Calculated properties

compound  system  method  remark  lower end of the Ru–Ru bond-length range [Å]  longest Ru–Ru bond [Å]  ruthenium–carbon bond distance to the adsorbate [Å]
clean Ru(0001)  surface Ru atom (bonded to 9 Ru, and to C of the adsorbate; level with the adsorbate-free surface's top heavy atom; one of 3 alike) beside reacted AlMe2Cl (split into CH3Al (on Ru), CH3 (on Ru) and Cl (on Ru)), coverage 0.99 per nm²  r2SCAN+rVV10  other products may be lower  2.58  2.74  2.29